Computed values

Compound & Symmetry & Functional & Mean interatomic distance between barium and its 8 nearest neighbouring atoms [angstrom] \\
\hline
MgBaO4 & C2, No. 5 & hybrid DFT (HSE06) & 2.664 \\